Calculated properties

compound & space group & system & theory & remark & result \\
\hline
alpha-quartz SiO2 & P3221 & Al on Si's site next to S on O's site, charge +1 & r2SCAN & such values missed their lab check & initial-state O 1s core-level shift ΔE$_{B}$ with respect to the perfect crystal for the atom at 3.3 Å from the defect centre 2.76 eV; initial-state Si 2p core-level shift ΔE$_{B}$ with respect to the perfect crystal for the atom at 3.4 Å from the defect centre 0.23 eV; initial-state O 1s core-level shift ΔE$_{B}$ with respect to the perfect crystal for the atom at 3.4 Å from the defect centre 1.37 eV; initial-state O 1s core-level shift ΔE$_{B}$ with respect to the perfect crystal for the atom at 3.5 Å from the defect centre 1.03 eV; O 1s BE shift vs. the defect-free crystal in the initial-state approximation (single atom 4.1 Å from the defect centre, 3rd highest in value of 3 environments at this distance) 0.58 eV; initial-state O 1s core-level binding energy shift relative to the pristine crystal for an atom 4.1 Å from the defect center (2nd highest value among 3 inequivalent site types at that distance) 1.00 eV \\
monoclinic ordered Hf$_{0.5}$Zr$_{0.5}$O$_{2}$ & Pc & complex of aluminum replacing zirconium and aluminum replacing zirconium, polar orthorhombic, layer-by-layer Hf/Zr ordering on (001), defect charge -2 & r2SCAN & such values missed their lab check & initial-state O 1s core-level shift ΔE$_{B}$ with respect to the perfect crystal for the atom at 1.0 Å from the defect centre -0.73 eV; initial-state O 1s core-level shift ΔE$_{B}$ with respect to the perfect crystal for the atom at 1.7 Å from the defect centre -1.29 eV; initial-state O 1s core-level shift ΔE$_{B}$ with respect to the perfect crystal for the atom at 2.3 Å from the defect centre -0.62 eV; initial-state O 1s core-level shift ΔE$_{B}$ with respect to the perfect crystal for the atom at 2.4 Å from the defect centre -0.54 eV; initial-state O 1s core-level shift ΔE$_{B}$ with respect to the perfect crystal for the atom at 2.7 Å from the defect centre -0.36 eV; initial-state O 1s core-level binding-energy shift relative to the perfect crystal (single atom 2.8 Å from the defect center, lower value of the 2 inequivalent sites at that distance) -0.53 eV \\
monoclinic hafnium oxide & P2$_{1}$/c & complex of fluorine replacing oxygen and fluorine replacing oxygen, charge state 0, at the O site coordinated by 3 Hf at 2.04–2.14 Å & r2SCAN & such values missed their lab check & initial-state O 1s core-level binding-energy shift relative to the perfect crystal (single atom 2.4 Å from the defect center, lower value of the 2 inequivalent sites at that distance) 0.10 eV; initial-state ΔE$_{B}$(O 1s) w.r.t. perfect crystal (one atom at r = 2.4 Å from defect center, higher-valued of 2 site types at this r) 0.23 eV; initial-state O 1s core-level shift ΔE$_{B}$ with respect to the perfect crystal for the atom at 2.7 Å from the defect centre -0.05 eV; initial-state O 1s core-level shift ΔE$_{B}$ with respect to the perfect crystal for the atom at 3.0 Å from the defect centre 0.05 eV; initial-state O 1s core-level binding-energy shift relative to the perfect crystal (single atom 3.2 Å from the defect center, lower value of the 2 inequivalent sites at that distance) -0.10 eV; initial-state ΔE$_{B}$(O 1s) w.r.t. perfect crystal (one atom at r = 3.2 Å from defect center, higher-valued of 2 site types at this r) 0.27 eV \\
c-indium oxide & - & complex of germanium replacing indium and silicon replacing indium, charge state +2, at the In site coordinated by 6 O at 2.13–2.23 Å & r2SCAN & such values missed their lab check & initial-state O 1s core-level shift ΔE$_{B}$ with respect to the perfect crystal for the atom at 1.3 Å from the defect centre 0.62 eV; initial-state O 1s core-level shift ΔE$_{B}$ with respect to the perfect crystal for the atom at 1.5 Å from the defect centre 0.62 eV; initial-state O 1s core-level shift ΔE$_{B}$ with respect to the perfect crystal for the atom at 2.3 Å from the defect centre 0.82 eV; initial-state O 1s core-level shift ΔE$_{B}$ with respect to the perfect crystal for the atom at 2.5 Å from the defect centre 0.80 eV; initial-state O 1s core-level shift ΔE$_{B}$ with respect to the perfect crystal for the atom at 2.6 Å from the defect centre 1.00 eV; initial-state O 1s core-level shift ΔE$_{B}$ with respect to the perfect crystal for the atom at 2.7 Å from the defect centre 1.14 eV \\
monoclinic IGZO (InGaZnO$_{4}$) & P2/m & complex of lithium replacing zinc and hydrogen in an interstitial position, Ga/Zn row ordering, q = 0 & r2SCAN & such values missed their lab check & initial-state O 1s core-level shift ΔE$_{B}$ with respect to the perfect crystal for the atom at 1.4 Å from the defect centre 0.75 eV; initial-state O 1s core-level shift ΔE$_{B}$ with respect to the perfect crystal for the atom at 1.7 Å from the defect centre -0.26 eV; initial-state contribution to the O 1s XPS binding-energy shift from the pristine crystal, averaged over 2 atoms 2.4 Å from the defect centre -0.54 eV; initial-state O 1s core-level shift ΔE$_{B}$ with respect to the perfect crystal for the atom at 2.6 Å from the defect centre -0.05 eV; initial-state O 1s core-level shift ΔE$_{B}$ with respect to the perfect crystal for the atom at 3.3 Å from the defect centre -0.07 eV; initial-state O 1s core-level shift ΔE$_{B}$ with respect to the perfect crystal for the atom at 3.4 Å from the defect centre -0.06 eV \\
alpha-Al2O3 & R-3c & La on Al's site next to a vacancy of O, charge 0 & r2SCAN & such values missed their lab check & initial-state O 1s core-level shift ΔE$_{B}$ with respect to the perfect crystal for the atom at 2.4 Å from the defect centre -0.35 eV; initial-state O 1s core-level shift ΔE$_{B}$ with respect to the perfect crystal for the atom at 2.5 Å from the defect centre -0.42 eV; initial-state ΔE$_{B}$(O 1s) w.r.t. perfect crystal (avg. of 2 atoms at r = 2.6 Å from defect center, lower-valued of 2 site types at this r) -0.36 eV; initial-state O 1s core-level binding energy shift relative to the pristine crystal, averaged over 2 atoms at 2.6 Å from the defect center (higher value of 2 inequivalent site types at that distance) 0.31 eV; initial-state O 1s core-level shift ΔE$_{B}$ with respect to the perfect crystal for the atom at 2.7 Å from the defect centre 0.28 eV; initial-state O 1s core-level shift ΔE$_{B}$ with respect to the perfect crystal for the atom at 2.8 Å from the defect centre 0.14 eV \\